[DFT (PBE)] Fe₅Ni in Cmmm, [100], [010] shear strain component = +6.75%: density of states N(E) averaged over approximately E_F ± 0.2 eV = 0.988 states/eV per atom, spin polarization P close to the Fermi level = -43.73 %, maximum atom-resolved spin moment = 2.696 Bohr magnetons, ΔE vs. the undeformed cell = 9.209 meV per atom, tangential stress = 3.601 GPa
[DFT-LDA] CuO in P4₂/mmc, (100) biaxial strain, ε = +4.5%: density of states N(E) averaged over approximately E_F ± 0.2 eV = 0.561 states/eV per atom, average Fermi velocity = 2.974 10⁵ m/s
[DFT-LDA] YAgOSe in R3m: density of states N(E) averaged over approximately E_F ± 0.2 eV = 0.013 states/eV per atom
[PBE+SOC] CuSiSb₂ in P4/mmm (remark: doubtful): density of states N(E) averaged over approximately E_F ± 0.2 eV = 0.490 states/eV per atom, average Fermi velocity = 9.676 10⁵ m/s
[r2SCAN meta-GGA] AuCoAs in P-62m (remark: doubtful: the run may have ended in a false, metastable or unconverged electronic or spin state): density of states N(E) averaged over approximately E_F ± 0.2 eV = 0.781 states/eV per atom, spin polarization P close to the Fermi level = -43.51 %, maximum atom-resolved spin moment = 1.616 Bohr magnetons
[DFT-LDA] HfZr3N4 in P-6m2, -2.25% biaxial strain in the (0001) plane (remark: doubtful: the k-mesh, or the interpolation on it, may be too coarse): density of states N(E) averaged over approximately E_F ± 0.2 eV = 0.293 states/eV per atom
[DFT (PBEsol)] Co₂Ir₂GeSi₃ in Pm: density of states N(E) averaged over approximately E_F ± 0.2 eV = 0.368 states/eV per atom
[DFT (PBEsol)] MgAg₂In in Fm-3m (remark: doubtful: the k-mesh, or the interpolation on it, may be too coarse): density of states N(E) averaged over approximately E_F ± 0.2 eV = 0.201 states/eV per atom, average Fermi velocity = 14.38 10⁵ m/s
[DFT (PBE)] NbP in Pnma: density of states N(E) averaged over approximately E_F ± 0.2 eV = 0.386 states/eV per atom
[DFT (PBE)] HfMoTiN3 in Imm2, +2% biaxial strain in the (001) plane: density of states N(E) averaged over approximately E_F ± 0.2 eV = 0.439 states/eV per atom, ΔE vs. the undeformed cell = 12.28 meV per atom, direction-averaged in-plane stress σ_ip (positive for tension) = 9.243 GPa
[optB88-vdW] MnCo₃PbGa₃ in R3 (remark: doubtful): density of states N(E) averaged over approximately E_F ± 0.2 eV = 0.424 states/eV per atom, spin polarization P close to the Fermi level = -9.96 %
[DFT (PBEsol)] Au in I4/mmm: density of states N(E) averaged over approximately E_F ± 0.2 eV = 0.284 states/eV per atom, average Fermi velocity = 13.74 10⁵ m/s, C11 = 158.9 GPa, C12 = 164.4 GPa, C13 = 163.8 GPa, C33 = 237.5 GPa
[optB88-vdW] Li₂MgSnGe₂ in R3m, (0001) biaxial strain, ε = +1.6%: density of states N(E) averaged over approximately E_F ± 0.2 eV = 0.171 states/eV per atom
[RPBE] SiSn in P-3m1 (remark: doubtful): density of states N(E) averaged over approximately E_F ± 0.2 eV = 0.274 states/eV per atom
[rSCAN] TaWC₂ in R-3m: density of states N(E) averaged over approximately E_F ± 0.2 eV = 0.364 states/eV per atom, average Fermi velocity = 7.599 10⁵ m/s
[SCAN] CoAgAl in P3m1: density of states N(E) averaged over approximately E_F ± 0.2 eV = 0.449 states/eV per atom, average Fermi velocity = 4.755 10⁵ m/s, spin polarization P close to the Fermi level = -15.27 %, maximum atom-resolved spin moment = 1.610 Bohr magnetons
[DFT (PBE)] CoZrP₂ in P4/nmm: density of states N(E) averaged over approximately E_F ± 0.2 eV = 0.641 states/eV per atom
[DFT-LDA] GeSiCSn in R3m, -2% uniaxial strain along [0001]: density of states N(E) averaged over approximately E_F ± 0.2 eV = 0.024 states/eV per atom, ΔE vs. the undeformed cell = 5.264 meV per atom, longitudinal stress in uniaxial tension (+) or compression (−) = -4.824 GPa
[revPBE] Cd2SeTe in R-3m, on the lattice of Sn2SeTe: density of states N(E) averaged over approximately E_F ± 0.2 eV = 0.362 states/eV per atom, average Fermi velocity = 3.577 10⁵ m/s
[DFT (PBEsol)] AlBNP in R3m: density of states N(E) averaged over approximately E_F ± 0.2 eV = 0.273 states/eV per atom
[DFT (PBEsol)] NbWC₂ in Pmm2: density of states N(E) averaged over approximately E_F ± 0.2 eV = 0.618 states/eV per atom, average Fermi velocity = 3.687 10⁵ m/s
[DFT (PBE)] WC-type CrC: density of states N(E) averaged over approximately E_F ± 0.2 eV = 0.336 states/eV per atom, average Fermi velocity = 3.539 10⁵ m/s
[AM05] antifluorite Ir₂P: density of states N(E) averaged over approximately E_F ± 0.2 eV = 0.296 states/eV per atom, average Fermi velocity = 9.998 10⁵ m/s, G_VRH = 104.6 GPa, Hill Young's modulus E_H = 282.0 GPa, C11 = 640.8 GPa, C12 = 144.8 GPa
[LDA (VWN)] L12 PdAu₃ (remark: doubtful): density of states N(E) averaged over approximately E_F ± 0.2 eV = 0.344 states/eV per atom
[DFT (PBE)] RuNiAl₄ in I4/mmm, (001) biaxial strain, ε = -1.5%: density of states N(E) averaged over approximately E_F ± 0.2 eV = 0.443 states/eV per atom
[DFT-LDA] IrRh in P4/mmm, -2.25% biaxial strain in the (001) plane, other dimensions held: density of states N(E) averaged over approximately E_F ± 0.2 eV = 1.080 states/eV per atom, average Fermi velocity = 6.270 10⁵ m/s
[DFT (PBEsol)] TiMo3 in R-3m: density of states N(E) averaged over approximately E_F ± 0.2 eV = 0.788 states/eV per atom, average Fermi velocity = 5.467 10⁵ m/s, orientationally averaged unscreened plasma frequency = 7.220 eV, bare in-plane plasma frequency ω_p,ab = 6.750 eV, Drude plasma energy ħω_p along the c axis = 8.079 eV, orientationally averaged ρλ figure of merit = 6.610 10⁻¹⁶ Ω m²
[DFT-LDA] Ge₂InSbTe₅ in P3m1, uniaxially strained by +1% along [11-20]: density of states N(E) averaged over approximately E_F ± 0.2 eV = 0.337 states/eV per atom
[DFT (PBEsol)] Li₂TaO₂ in P-3m1, [010], [100] shear strain component = +3% (remark: doubtful): density of states N(E) averaged over approximately E_F ± 0.2 eV = 0.157 states/eV per atom
[r2SCAN meta-GGA] NiGaAs in F-43m, using the NiSiAs cell parameters: density of states N(E) averaged over approximately E_F ± 0.2 eV = 0.300 states/eV per atom, average Fermi velocity = 6.992 10⁵ m/s, maximum atom-resolved spin moment = 0.000 Bohr magnetons
[DFT (PBE)] VW₃CN₃ in Cm: density of states N(E) averaged over approximately E_F ± 0.2 eV = 0.421 states/eV per atom
[DFT-LDA] PbGeS2Se2, sheet: density of states N(E) averaged over approximately E_F ± 0.2 eV = 0.238 states/eV per atom